Ba2PtGa intermetallic in P2_1/m, #11 | DFT-r2SCAN | interband ε2 (3 eV) 6.1 | interband ε2 (5 eV) 4.9
Ag3GaAl intermetallic in Cmcm, #63 | DFT-r2SCAN | interband ε2 (0.5 eV) 88 | interband ε2 (0.75 eV) 67 | interband ε2 (1 eV) 57 | interband ε2 (1.25 eV) 41 | interband ε2 (1.5 eV) 35 | interband ε2 (2 eV) 19
Sr3Mg4In2 intermetallic in C2/m, #12 | DFT-r2SCAN | interband ε2 (3 eV) 11 | interband ε2 (5 eV) 2.4
V8Mo4Cr intermetallic in C2/m, #12 | DFT-r2SCAN | interband ε2 (3 eV) 23 | interband ε2 (5 eV) 13
NbMoIr2 intermetallic in P4/mmm, #123 | DFT-r2SCAN | interband ε2 (0.5 eV) 32 | interband ε2 (0.75 eV) 23 | interband ε2 (1 eV) 20 | interband ε2 (1.25 eV) 24 | interband ε2 (1.5 eV) 22 | interband ε2 (2 eV) 28
ThRh2B2C in I4/mmm | DFT-r2SCAN | interband ε2 (0.5 eV) 5.4 | interband ε2 (0.75 eV) 8.4 | interband ε2 (1 eV) 13 | interband ε2 (1.25 eV) 18 | interband ε2 (1.5 eV) 21 | interband ε2 (2 eV) 21
ZrNiRhZn intermetallic in I-4m2, #119 | DFT-r2SCAN | interband ε2 (3 eV) 17 | interband ε2 (5 eV) 12
Ti4ZnSbN2 in P-6m2, #187 | DFT-r2SCAN | interband ε2 (0.5 eV) 72 | interband ε2 (0.75 eV) 50 | interband ε2 (1 eV) 47 | interband ε2 (1.25 eV) 35 | interband ε2 (1.5 eV) 25 | interband ε2 (2 eV) 21
NiRhIr4 intermetallic in P4/mmm, #123 | DFT-r2SCAN | interband ε2 (0.5 eV) 192 | interband ε2 (0.75 eV) 115 | interband ε2 (1 eV) 66 | interband ε2 (1.25 eV) 51 | interband ε2 (1.5 eV) 44 | interband ε2 (2 eV) 35
scandium ruthenium arsenide (Sc6RuAs2) in P-62m, #189 | DFT-r2SCAN | interband ε2 (3 eV) 14 | interband ε2 (5 eV) 7.7
MgTiIrGa in F-43m | DFT-r2SCAN | interband ε2 (3 eV) 14 | interband ε2 (5 eV) 14
yttrium rhodium silicide (YRhSi3) in I4mm, #107 | DFT-r2SCAN | interband ε2 (3 eV) 17 | interband ε2 (5 eV) 8.6
FeRhIr2 intermetallic in I4/mmm, #139 | DFT-r2SCAN | interband ε2 (3 eV) 20 | interband ε2 (5 eV) 6.2
La2Au3Sn6 intermetallic in I4mm, #107 | DFT-r2SCAN | interband ε2 (3 eV) 13 | interband ε2 (5 eV) 5.8
erbium nickel arsenide (Er2NiAs2) in P6_3/mmc, #194 | DFT-r2SCAN | interband ε2 (3 eV) 10 | interband ε2 (5 eV) 9.1
Zn2Ga2Sn intermetallic in I4/mmm, #139 | DFT-r2SCAN | interband ε2 (3 eV) 9.0 | interband ε2 (5 eV) 2.0